First-principles data

crystal	symmetry	theory	volume [Å³/atom]
CsKPb₂O₃	C2, No. 5	HSE06	25.3
Y₂Ag₄Ga₃Si	Amm2, No. 38	HSEsol	18.8
NiAuSn₂	P3̄m1, No. 164	HSE06	19.4
ZrTiAg	I4mm, No. 107	PET-OMat-S (machine-learned potential)	19.4
Al₂CO	P4̄m2, No. 115	r²SCAN	11.1
ordered Sc₃Al₀.₅Ga₀.₅N	Fm3̄m, No. 225	optB88-vdW	16.9
MoRu₂Al	P4/mmm, No. 123	PBEsol	13.7
Fe2IrAl3	P4/mmm	r²SCAN	12.2